Crystal & Symmetry & Functional & Result \\
\hline
WPaK$_2$O$_6$ & Fm$\bar{3}$m & r²SCAN & 5d orbital population per W atom (occupied states) 3.2; centroid of the occupied W 5d PDOS (E$_F$ = 0) -6.04 eV; 2p orbital population per O atom (occupied states) 4.8; centroid of the occupied O 2p PDOS (E$_F$ = 0) -5.11 eV \\
Sn$_2$PdSc$_6$ & P$\bar{6}$2m & r²SCAN & T$_C$ 375 K; mean-field ordering temperature 486 K; Curie–Weiss temperature 484 K; magnon energy bandwidth 562 meV \\